Task: estimate the r2SCAN+rVV10 result for Pr-doped monoclinic ZrO2 (P21/c) with Pr on 6.25% of cation sites and charge-compensating vacancies on 1.56% of O sites (stress-free, one quasi-random Zr30Pr2O63 cell).
Answer: mean Bader charge of O -1.34 e